Simulation summary

Compound	Space group	Case	Functional	Remark	Result
In2AsP	P-4m2	electrons	r2SCAN + spin-orbit coupling	The undoped crystal's own electrons and holes change the coefficient by 10 μV/K or more up to 10¹⁸ per cm³ at 900 K, and the second set's often at heavier doping and lower temperature too. Those values hang on the gap, and on giving electrons and holes the same relaxation time. r2SCAN usually makes a gap too narrow. HSE06 gives these bands a gap of 0.81 eV	S (900 K, doping 1e+18 cm⁻³) -239 μV K⁻¹; S (900 K, doping 1e+19 cm⁻³) -119 μV K⁻¹
Sr2FeF6	P21/c	-	r2SCAN+U	without LO-TO splitting	highest phonon wavenumber at q = 0 (without LO–TO splitting) 460 cm^-1